amorphous HfO2/amorphous InGa3Zn2O8 heterostructure, O atom (bonded to 1 Ga at 1.79 Å and 2 Zn at 1.93 to 1.94 Å; 2.5 Å from the defect's centre; 0.5 Å into the amorphous InGa3Zn2O8 from the interface) at an O vacancy with added 2 F (charge 0; 2.4 Å into the amorphous InGa3Zn2O8 from the interface) in a stack; PBEsol ΔSCF on HSE06 geometries (remark: atoms' shifts narrowly missed their lab check; one small model of the interface); O 1s core-level shift relative to the same atom in the defect-free structure 0.38 eV; initial-state O 1s binding energy shift relative to the same atom in the defect-free structure 0.26 eV; final-state (screening) contribution to the O 1s binding energy shift relative to the same atom in the defect-free structure 0.12 eV
amorphous In-Ga-Zn-O (In:Ga:Zn = 3:2:1), O atom (bonded to 1 Ga and 3 Zn; 3.34 Å from the defect) at an O vacancy (charge +2; the missing O was bonded to 1 In and 2 Ga; nearest metals Ga at 1.7 Å, In at 2.3 Å, Ga at 2.9 Å, Ga at 3.0 Å and In at 3.5 Å); LAK on r2SCAN geometries (remark: such values missed their lab check; a learned potential made the glass); ¹⁷O C_Q 3.62 MHz
SiO2 (amorphous, 4.1 surface OH per nm²), C atom (in C3H7O2V; bonded to 3 H and C; one of 2 alike) of the adsorbed product of the step O-H* + O-VO(OiPr)2* → (O)2VO(OiPr)* + iPrOH (earlier: VO(OiPr)3 binds at O-H and loses OiPr as iPrOH), coverage 0.69 per nm²; r2SCAN on r2SCAN+rVV10 geometries (remark: one small patch, and a learned potential made the glass; the surface is metastable, as it has a lower form; the product may have lower forms); Bader effective charge of carbon in the ground state 0.07 e; final-state Bader charge of C, including the core-hole charge -1.09 e; ΔN_Bader of the adsorbate (core-hole state minus ground state, overestimates charge transfer) 0.14; initial-state C 1s CLS range over like atoms (max − min) 0.24 eV
scission of a ring bond in cyclo[C(CH3)(NCH3)N(CH3)Si]*, yielding SiC(CH3)(NCH3)2*, on Ni(111); RPBE//rev-vdW-DF2 (remark: a bond is so stretched that an adsorbate may be little more than its pieces; probably too high; only an estimate, as no saddle converged; further bonds break past the saddle); energy barrier for the surface reaction from the adsorbed initial state 1.29 eV
threefold-coordinated Si atom bonded to two Si and one O, close to the HfSiO4/Si(001) interface, 0.7 Å into the Si from interface 1, the upper (001) face of Si against HfSiO4, total charge 0, reaction: Si• + HCl → Si-Cl + H; RPBE (remark: one path at one site in one model; not checked against measurements); energy of the separated products relative to the separated reactants 1.25 eV
beta-Si3N4, Si–Si defect pair (SiN–SiN), charge -1, spin 1/2, on the N site with 3 Si at a mean 1.73 Å and the N site with 3 Si at a mean 1.73 Å, about C1 symmetry, nucleus: Si with 4 N at 1.72 to 1.80 Å, 2.7 Å from the atom with the most spin; HSE06 (remark: this charge is never the stable one); site spin magnetisation (Voronoi-cell integration) 0.151 electrons; PAW-sphere s spin population of the atom 0.001 electrons; p-projected spin magnetization within the atom's PAW sphere 0.027 electrons; d-orbital spin population in the atom's PAW sphere 0.022 electrons
gaseous SeCl(NHtBu), name: (tert-butylamido)chloroselenium; B2GP-PLYP-D3(BJ)//ωB97X-D3(BJ) (remark: not checked against measurements); vertical ionization potential 8.59 eV; adiabatic electron affinity for forming the anion as weakly bound fragments 1.86 eV; vertical detachment energy of the anion (weakly bound fragments) 4.30 eV
amorphous In-Ga-Zn-O (In:Ga:Zn = 2:3:1), Ga atom (with a share of the trapped electrons; neighbours O at 1.85, 1.87 and 2.06 Å; nearest metal Ga at 2.47 Å; 1.79 Å from the defect) at an O vacancy holding one H (charge -1; as H on metal; the missing O was bonded to 1 In, 2 Ga and 1 Zn; nearest metals Ga at 1.6 Å, Ga at 1.8 Å, Zn at 2.5 Å, In at 2.8 Å and Ga at 3.3 Å); HSE06 on r2SCAN geometries (remark: such values missed their lab check; a learned potential made the glass; metals trap two of the electrons, and in HSE06 such forms are almost never as stable as charge +1); C_Q(⁷¹Ga) 36.3 MHz; EFG asymmetry parameter η 0.55
Ta(110) with 4.9 Cl per nm² on its terrace, etch step *TaOCl2 + *Cl → TaOCl3(g) (the Ta is an adatom, and takes Cl from the terrace), 1.23 nm² cell; r2SCAN+rVV10; Bader charge on the reacting Cl atom in the transition state -0.69 e
diamond cubic Si (No. 227), Ge–Te defect pair (GeSi–TeSi), charge +1, spin 1/2, about C3v symmetry, nucleus: Si with 4 Si at 2.35 to 2.36 Å, 8.17 Å from the atom with the most spin, mean of 6 alike; PBEsol on HSE06 geometries (remark: probably depends on the cell's size; sensitive to the k-mesh); site spin magnetisation (Voronoi-cell integration) 0.005 electrons
2H-WSe2 (P63/mmc) with Tc on 4.17% of the W sites (6.7×10²⁰ cm⁻³), bulk layered crystal, periodic array of neutral dopants, at the undoped r2SCAN+rVV10 lattice, site symmetry mm2, no spin-orbit coupling; TASK on r2SCAN+rVV10 geometries (remark: not checked against measurements; another form is close in energy, and other methods may prefer it); average minority-spin Tc d-level energy in the conduction band above the valence-band edge 1.56 eV; minority-spin Tc d conduction-band level bottom above the VBM 1.24 eV; top of the minority-spin-channel Tc d band inside the conduction band, referenced to the VBM 1.84 eV; fractional occupation of the conduction-band Tc d level in the minority spin channel 0.0 %; share on Tc of the minority-spin Tc d level in the conduction band 32 %
a-HfO2 terminated by OH at an areal density of 6.7 nm⁻², band of the bend of OH bonded to two Hf (the 3rd highest in wavenumber of 5 such; 2 modes per cell) at the reacting site after the step O-H* + O-HfCl3* → (O)2HfCl2* + HCl (earlier: HfCl4 binds at O-H and loses Cl as HCl), 1.2 nm² cell; GGA-PBEsol (remark: not checked against measurements; one small patch, and a learned potential made the glass; the product may have lower forms); surface-normal component of the infrared intensity per cell 8.8 km/mol
reaction Sc(MeCp)3(g) + SiH3N(CH3)2(g) → ScSi(s) + 3 cyclo[C(CH2)CHCHCHCH](g) + CH3NCH2(g) + 7/2 H2(g); ωB97M-V with measured sublimation enthalpies and rev-vdW-DF2's formation energy of the solid (remark: this method missed its lab check); 298 K reaction enthalpy 6.78 eV
borosilicate glass with four B to 15 Si (modelled as Si30B8O72), one HF molecule, at one cell's lowest site, centred 2.59 Å from the nearest atom of the undisturbed glass, closest contact H to O 1.69 Å; rev-vdW-DF2 on r2SCAN+rVV10 geometries (remark: not checked against measurements; the glass is a bond-switching model); solution energy (relative to the free gas, negative if bound) -0.48 eV
gaseous Se(SiMe3)F, name: fluoro(trimethylsilyl)selenium; binary-encounter-Bethe (BEB) theory on Hartree-Fock orbitals with an ωB97M-V threshold (remark: this method missed its lab check); maximum of the total ionization cross section σ_ion(E) for electron collisions 16.2 Å²
reaction N2* → 2 N* on Si-terminated tetragonal WSi2(112) precovered with 14.5 Si per nm², 1.24 nm² cell; optB88-vdW//rev-vdW-DF2 (remark: the same calculation in rev-vdW-DF2 missed its lab check on clean surfaces' barriers; the surface itself rearranges; the layer rearranges into a lower form than its reference; an adsorbed state may be short-lived; the barrier may be far too high, as the path may not begin at the reactant's lowest pose; the search may have missed a lower arrangement of the layer); energy barrier for the surface reaction from the adsorbed initial state 0.93 eV
non-crystalline Ga-Zn oxide of metal composition Ga:Zn = 5:1, O atom (bonded to 3 Ga; 2.75 Å from the defect) at an O vacancy with one H 2.2 Å away (charge -1; as H on metal; the missing O was bonded to 2 Ga and 1 Zn; the metals nearest to the vacant site are Ga at 1.6 Å, Ga at 1.7 Å, Zn at 2.4 Å, Ga at 3.0 Å and Ga at 3.1 Å); r²SCAN (remark: not checked against measurements; a learned potential made the glass; metals trap two of the electrons; without the cell's charged background, about 0.2 eV higher per unit of positive charge; with the core hole its sign may differ); O 1s BE shift (initial state only) vs. mean O BE of the defect-free film 0.49 eV; defect-induced initial-state shift in the O 1s binding energy of the same atom 0.26 eV
reaction AlH(CH3)2* → AlH(CH3)* + CH3* on Al-terminated θ-CuAl2(001) precovered with 3.8 (Cp) per nm², 1.83 nm² cell; harmonic transition-state theory on r2SCAN+rVV10//rev-vdW-DF2 (remark: the same calculation in rev-vdW-DF2 missed its lab check on clean surfaces' barriers; the barrier may be far too high, as the path may not begin at the reactant's lowest pose; the saddle has no imaginary mode on a rigid slab; the surface itself rearranges; the layer rearranges into a higher form than its reference, and a lower one may exist; the search may have missed a lower arrangement of the layer); common logarithm of the reaction probability per surface collision from the gas phase at 300 °C, layer blocking not included -10.6
non-crystalline In-Ga oxide of metal composition In:Ga = 1:2, In atom (with a share of the trapped electrons; neighbours O at 2.10, 2.10 and 2.17 Å; nearest metal Ga at 2.50 Å; 4.76 Å from the defect) at interstitial H (charge -1; as a hydroxyl; nearest metals Ga at 2.3 Å, Ga at 2.4 Å, Ga at 2.6 Å, Ga at 3.0 Å and In at 3.3 Å); LAK ΔSCF on r2SCAN geometries (remark: not checked against measurements; a learned potential made the glass; metals trap two of the electrons, and in HSE06 such forms are almost never as stable as charge +1; without the cell's charged background, about 0.2 eV higher per unit of positive charge); In 3d core-level binding energy shift relative to the In average in the defect-free film -0.13 eV
bare, unpassivated (101) surface of the anatase polymorph of TiO2, Cl atom (in Cl3Si; bonded to Si, and to Ti of the surface; one of 2 alike) of reacted SiCl4 (split into Cl3Si (on O and Ti) and Cl (on Ti)), coverage 0.86 per nm²; r2SCAN on r2SCAN+rVV10 geometries (remark: other products may be lower); Bader effective charge of chlorine in the ground state -0.72 e; final-state Bader charge of Cl, including the core-hole charge 0.01 e; ΔN_Bader of the adsorbate (core-hole state minus ground state, overestimates charge transfer) 0.17
W2C (P-31m), interstitial O, under 1 bar of O2, if no compound forms; RPBE on rescaled r2SCAN geometries (remark: not checked against measurements); common logarithm of the equilibrium O-to-host atom ratio in solid solution at 100 °C -8.0; common logarithm of the equilibrium O-to-host atom ratio in solid solution at 400 °C -6.7; common logarithm of the equilibrium O-to-host atom ratio in solid solution at 800 °C -6.0
reaction Hf(N(CH3)2)4(NH)* → Hf(N(CH3)2)3(NH)* + N(CH3)2* on Hf/N-terminated HfN(100); r2SCAN+rVV10//rev-vdW-DF2 (remark: this method puts whole depositions too far uphill); reaction energy at infinite separation of the adsorbed species -0.22 eV
reaction TiF4* + Al* → TiF3* + AlF* on Al-terminated γ-TiAl(110) precovered with 17.5 Al per nm², 1.37 nm² cell; rev-vdW-DF2 (remark: the barrier may be too low, as DFT didn't follow the whole path); Ti-F bond length in the transition state (breaking bond) 2.67 angstrom; d(F–Al) at the transition state for the incipient bond 2.25 angstrom; ν‡ (magnitude of the imaginary frequency, fixed slab) 191 cm⁻¹; Bader charge on the adsorbate in the transition state (net) -1.50 e; zero-point energy correction to the forward activation energy -0.03 eV
one Cr atom on free-standing pristine monolayer 1H-WSe2, at 6% biaxial tension; RPBE on r2SCAN+rVV10 geometries (remark: not checked against measurements; the top is a crossing of two electronic states; a trap on the path costs more to leave); through-plane migration barrier across the sheet from the landing site 0.62 eV
CH3OH(ads) → CH3O(ads) + H(ads) on Mo(110) at a PF3 precoverage of 3.6 nm⁻², 1.12 nm² cell; optB88-vdW//rev-vdW-DF2 (remark: not checked against measurements); reaction energy at infinite separation of the adsorbed species -1.36 eV
amorphous In-Ga-Zn-O (In:Ga:Zn = 1:1:2), Zn atom (bonded to 4 O; 3.35 Å from the defect) at interstitial H (charge -1; as a hydroxyl; nearest metals Zn at 2.5 Å, Ga at 2.5 Å, Zn at 2.6 Å, Ga at 2.7 Å and Zn at 2.8 Å); HSE06 on r2SCAN geometries (remark: such values missed their lab check; a learned potential made the glass; metals trap two of the electrons, and in HSE06 such forms are almost never as stable as charge +1; includes a lasting rearrangement of the glass); QCC C_Q for Zn-67 -21.1 MHz
amorphous In-Ga-Zn-O (In:Ga:Zn = 1:3:2), In atom (bonded to 6 O at 2.10 to 2.52 Å), defect-free, quenched sample 8; HSE06 on r2SCAN geometries (remark: such values missed their lab check, which had only other elements; a learned potential made the glass); ¹¹⁵In C_Q -318 MHz
Al2SiO5 on GaN(0001), N dangling bond (backed by three Ga) with O in place of the N (charge 0; 1.2 Å into the GaN from the interface at the N face (000-1) of GaN; nearest its centre are O at 0.0 Å, Ga at 1.9 Å and Ga at 1.9 Å) in a stack; PBEsol on HSE06 geometries (remark: atoms' shifts narrowly missed their lab check; one small model of the interface); initial-state shift in the 1s binding energy of one oxygen atom caused by the defect centered 3.5 Å away -0.09 eV; initial-state shift in the 2p binding energy of one aluminum atom caused by the defect centered 3.6 Å away -0.04 eV
(100) face of germanium in the 2×1 reconstruction, with each dimer passivated by one OH and one H and OH confined to one side of the row, etch step (*Ge)2(*GeH)Ge(OH) + HF(g) + H2O(g) → (*Ge)2GeF(OH) + *GeH2 + H2O(g) (HF breaking the Ge-Ge dimer bond, with H2O as the proton's relay), at the Ge that starts bonded to O at 1.80, Ge at 2.44, Ge at 2.45 and Ge at 2.51 Å, whose 2.51 Å bond breaks, 1.28 nm² cell; transition-state theory on RPBE//r2SCAN+rVV10 (remark: r2SCAN+rVV10 missed its lab check on barriers; a higher saddle may lie on the way); log10(k/s⁻¹) for barrier crossing from the adsorbed state at 25 °C -18.9; log10(k/s⁻¹) for barrier crossing from the adsorbed state at 250 °C -4.8; log10(k/s⁻¹) for barrier crossing from the adsorbed state at 600 °C 2.6
reactant complex of the gas-phase reaction Ru(C2H5)Cp(CO)2 + SiF(OH)(OSiH3)2 → Ru(OSiF(OSiH3)2)Cp(CO)2 + C2H6, singlet; second reactant: a molecular model of a silanol beside a fluoride; surface modeled: silica; r2SCAN-D4//ωB97X-D3(BJ) (remark: not checked against measurements); H − H(separated reactants) at 298 K -25.3 kJ/mol
GeSe in non-crystalline form, reaction Ge-Ge + H2S → Ge-SH + H-Ge of one molecule with one Ge-Ge bond, at one 2.5 Å bond picked for a low product and as typical, with the attacked Ge bonded to 3 Se and 1 Ge, and the leaving Ge to 4 Ge at angles of 82°, 107° and 112° to the bond; r2SCAN on r2SCAN+rVV10 geometries (remark: the same calculation in r2SCAN+rVV10 missed its lab check on reaction energies; a learned potential made the glass); overall reaction energy from the free gas molecule and guest-free glass to the product (negative if downhill) 0.73 eV
uncovered (100) face of Si0.5Ge0.5, reconstructed into asymmetric dimers with primitive (2×2) periodicity, O atom (bonded to 2 Si of the surface) of reacted RuO4 (split into ORu (on Ge and Si), 2 × O (on Ge and Si) and O (on Si)), coverage 0.82 per nm²; HSE06 ΔSCF on r2SCAN+rVV10 geometries (remark: not checked against measurements; one random arrangement of the alloy; other products may be lower); O 1s core-electron binding energy shift (ΔCEBE) relative to O bound to Ru in an isolated RuO4 molecule -3.03 eV